First-principles data

Mg2ZnHgSTe3 [Pmm2] / HSE06 hybrid DFT (remark: doubtful: it includes the strain energy of another functional's geometry) / energy of mixing from Mg2Hg2STe3 and Mg2Zn2STe3 in the Pmm2 structure -0.038 meV/atom